Crystal & Space group & Case & Functional & Remark & Result \\
\hline
rhombohedral Ni3InSnS2 & R-3m & Ge_In center, substituted fraction x = 1/4 & r2SCAN+SOC & - & near-Fermi-level density of states (DOS, window half-width ≈ 0.4 eV) 0.468 states/eV per atom \\
orthorhombic Ta7W5 & Cmmm & Fe_W center (next to 7 Ta and 7 W), substituted fraction x = 1/10 & r2SCAN & - & near-Fermi-level density of states (DOS, window half-width ≈ 0.4 eV) 0.737 states/eV per atom \\
monoclinic Pt7PdGe3Si5 & Pm & neutral Va_Pt center (next to 1 Ge, 4 Pt and 5 Si), 32 atoms per supercell & PBEsol & - & near-Fermi-level density of states (DOS, window half-width ≈ 0.4 eV) 0.267 states/eV per atom \\
tetragonal Ag3GeS4 & I-42m & P_S center, substituted fraction x = 1/16 & r2SCAN & - & near-Fermi-level density of states (DOS, window half-width ≈ 0.4 eV) 0.508 states/eV per atom \\
rhombohedral ordered ScTe0.5S0.5 & R3m & neutral S_Te center, 28 atoms per supercell & LDA & doubtful: the average over energy may be far from the value at the Fermi level itself, and can even change the other way & near-Fermi-level density of states (DOS, window half-width ≈ 0.4 eV) 0.427 states/eV per atom \\
TiCr2 & Fd-3m & Sb substituting for Ti, 12.5% Sb & HSE06 & - & near-Fermi-level density of states (DOS, window half-width ≈ 0.4 eV) 0.386 states/eV per atom \\
trigonal Zr3AlCN & P-3m1 & Hf_Zr center (next to 3 C), substituted fraction x = 1/18 & PBEsol & - & near-Fermi-level density of states (DOS, window half-width ≈ 0.4 eV) 0.382 states/eV per atom \\
Nb4NiPt & P2/m & - & r2SCAN & - & near-Fermi-level density of states (DOS, window half-width ≈ 0.4 eV) 0.778 states/eV per atom; E_mix (ref. Nb2Pt and Nb2Ni, both Fmmm) -10.19 meV atom⁻¹ \\
monoclinic Pd7ZnSb2As2 & C2/m & Ga_Zn center, substituted fraction x = 1/4 & r2SCAN & - & near-Fermi-level density of states (DOS, window half-width ≈ 0.4 eV) 0.404 states/eV per atom \\
orthorhombic La6Ag5Al & Cmmm & - & BLYP & - & near-Fermi-level density of states (DOS, window half-width ≈ 0.4 eV) 1.074 states/eV per atom \\
tetragonal Zr2NbRh & P4/mmm & - & WC & - & near-Fermi-level density of states (DOS, window half-width ≈ 0.4 eV) 1.004 states/eV per atom \\
rhombohedral VZn3Ga3 & R-3m & - & r2SCAN+SOC & - & near-Fermi-level density of states (DOS, window half-width ≈ 0.4 eV) 0.273 states/eV per atom \\